Simulation summary

Co$_6$N in P$\bar{3}$1m was studied in TM, where its density of states within about 0.2 eV of the Fermi energy equals 1.082 states/eV per atom, its spin polarisation near the Fermi level equals -48.27 % and its maximum local spin moment equals 1.504 Bohr magnetons.
Hf$_4$SnC$_2$As in P$\bar{6}$m2 was studied in PBEsol, where its density of states within about 0.2 eV of the Fermi energy equals 0.256 states/eV per atom.
Within WC, ScCo$_3$B$_2$ in P6/mmm ([11$\bar{2}$0]–[0001] shear strain: +2.25%) is found to have a density of states within about 0.2 eV of the Fermi energy of 0.510 states/eV per atom.
Fe4Pt5Ni in P4/mmm (at 1.5 GPa) was studied in LDA, where its density of states within about 0.2 eV of the Fermi energy equals 1.012 states/eV per atom, its spin polarisation near the Fermi level equals -20.20 % and its maximum local spin moment equals 2.841 Bohr magnetons.
Within rMS-RPBEl, PtPd$_2$Au in P4/mmm is found to have a density of states within about 0.2 eV of the Fermi energy of 1.432 states/eV per atom and a ⟨v$_F$⟩ of 2.837 10⁵ m/s.
Within PBEsol, BaYFe$_2$O$_5$ in P4/mmm is found to have a density of states within about 0.2 eV of the Fermi energy of 0.401 states/eV per atom, a spin polarisation near the Fermi level of -34.44 % and a maximum local spin moment of 3.008 Bohr magnetons.
CsCl-type TiRu was studied in AM05, where its density of states within about 0.2 eV of the Fermi energy equals 0.248 states/eV per atom and its ⟨v$_F$⟩ equals 7.383 10⁵ m/s.
Mn3Si in Pm-3m was studied in r2SCAN+rVV10, where its density of states within about 0.2 eV of the Fermi energy equals 0.835 states/eV per atom, its ⟨v$_F$⟩ equals 1.931 10⁵ m/s, its spin polarisation near the Fermi level equals -49.53 % and its maximum local spin moment equals 2.473 Bohr magnetons. In the lab, Mn3Si (DO3, Fm-3m) shows an ordered moment of 0.19 μB (for Mn, A,C site).
Within SCAN, L10 VRh is found to have a density of states within about 0.2 eV of the Fermi energy of 1.021 states/eV per atom and a ⟨v$_F$⟩ of 4.542 10⁵ m/s.
Ca3ZnO in Pm-3m (-1% biaxial strain in the (110) plane) was studied in AM05, where its density of states within about 0.2 eV of the Fermi energy equals 0.664 states/eV per atom, its strain energy per atom equals 1.582 meV/atom and its average in-plane normal stress (+ tensile, − compressive) equals -1.218 GPa.
Ru$_3$CoPt$_2$Ni$_2$ in Pmmm was studied in r2SCAN, where its density of states within about 0.2 eV of the Fermi energy equals 0.909 states/eV per atom, its spin polarisation near the Fermi level equals -35.70 % and its maximum local spin moment equals 2.092 Bohr magnetons.
Within optB88-vdW, RhCo$_2$Ir$_2$Al$_5$ in P4/mmm is found to have a density of states within about 0.2 eV of the Fermi energy of 0.259 states/eV per atom, a spin polarisation near the Fermi level of 12.85 % and a maximum local spin moment of 0.377 Bohr magnetons.
SbBSe in R$\bar{3}$m was studied in HSE06, where its density of states within about 0.2 eV of the Fermi energy equals 0.106 states/eV per atom.
Within HLE17, Ni$_2$PtAl$_3$ in P3m1 ((10$\bar{1}$0) biaxial strain, ε = +1%) is found to have a density of states within about 0.2 eV of the Fermi energy of 0.436 states/eV per atom.
Within rMS-RPBEl, Ti$_3$InO in Cmcm (at 9 gigapascals) is found to have a density of states within about 0.2 eV of the Fermi energy of 0.541 states/eV per atom.
Within HSE06, MgNb$_2$B$_6$ in P6/mmm is found to have a density of states within about 0.2 eV of the Fermi energy of 0.126 states/eV per atom.